DFT results

Crystal & Case & Functional & Remark & Energy stored in the relaxed damage (after a recoil of 32.6 eV) [eV] & Energy stored in the relaxed damage (after a recoil of 35.7 eV) [eV] \\
\hline
boron nitride & N primary knock-on atom (PKA), hexagonal BN structure, bonded to 3 B, 192-atom cell at 0 K, at r2SCAN+rVV10's lattice, kicked about 3° off [0001], 88° from pointing at a bonded neighbour, on a line that passes 0.2 Å from the B atom 3.2 Å ahead & r2SCAN molecular dynamics & not checked against measurements & 10.12 & 10.13 \\